Calculated properties

When Ba$_2$Rh$_2$Zn in R$\bar{3}$m is calculated with MVS, the N(E) within ~0.2 eV of E$_F$ is 0.656 states/eV per atom.
We ran HSE06 on NbAgIn$_2$ in P4/mmm and found that its N(E) within ~0.2 eV of E$_F$ is 0.210 states/eV per atom, its average Fermi velocity is 7.461 10⁵ m/s, its G$_H$ is 56.15 GPa, its Young's modulus E in the Hill approximation is 144.8 GPa, its single-crystal elastic constant C11 is 181.6 GPa and its single-crystal elastic constant C12 is 74.91 GPa.